r2SCAN predicts that scandium at the gallium position (ScGa) in GaAl7N8 in Cm (ordered alloy) has a shortest Sc–N separation, defect charge +1 of 2.02 Å, a magnitude of the Sc displacement from its lattice site for defect charge +1 of 0.11 Å, a shortest Sc–N separation, defect charge 0 of 2.05 Å and a magnitude of the Sc displacement from its lattice site for defect charge 0 of 0.05 Å.